Calculated properties

- orthorhombic Ta3WMo2 (space group Cmmm, #65), (100)-oriented surface, 4.6 Å thick: r2SCAN meta-GGA electron work function 4.72 eV
- tetragonal ZrAgAl (space group I4mm, #107), (100)-oriented surface, 10.6 Å thick: optPBE-vdW electron work function 4.03 eV
- TiWN (space group I41md), (110) surface, 4.5 Å film: HSE06 hybrid DFT electron work function 3.67 eV
- MgLaZnIn (space group F-43m), (110) surface, 12.8 Å film: GGA-PBEsol electron work function 3.77 eV
- tetragonal AuAl (space group P4/nmm, #129), (001)-oriented surface, 5.3 Å thick: r2SCAN meta-GGA electron work function 4.46 eV
- ScHfAg, (001)-oriented slab, ~12 Å thick ({001} of the parent tetragonal lattice), outermost Sc replaced by Y: SOGGA electron work function 3.58 eV
- YNi2In (space group P63/mmc), (10-10) surface, 11.3 Å film: HSE06 hybrid DFT electron work function 3.40 eV
- monoclinic TiAu9 (space group C2/m, #12), (010)-oriented surface, 6.0 Å thick: r2SCAN meta-GGA electron work function 4.96 eV
- tetragonal NbAu4 (space group I4/mmm, #139), (001)-oriented surface, 10.2 Å thick: OFR2 electron work function 4.99 eV
- tetragonal Au5Cu4Ge (space group P4/mmm, #123), (101)-oriented surface, 12.2 Å thick: GGA-PBEsol electron work function 4.73 eV
- hexagonal HfPo (space group P63/mmc, #194), (11-20)-oriented surface, 7.4 Å thick: HSE06 hybrid DFT electron work function 3.61 eV
- Na6MgSn2 (space group C2/m), (010) surface, 10.9 Å film: r2SCAN+SOC electron work function 3.26 eV
- monoclinic LaGa3 (space group C2/m, #12), (010)-oriented surface, 10.6 Å thick: r2SCAN meta-GGA electron work function 3.75 eV
- TiRh5Ga4 (space group P4/mmm), (110) surface, 4.2 Å film: r2SCAN meta-GGA electron work function 4.63 eV
- monoclinic Ge3Se4 (space group C2/m, #12), (110)-oriented surface, 14.3 Å thick: HSE06 hybrid DFT electron work function 5.17 eV
- orthorhombic CaLaSi2 (space group Cmcm, #63), (001)-oriented surface, 9.8 Å thick: r2SCAN+D3(BJ) electron work function 3.76 eV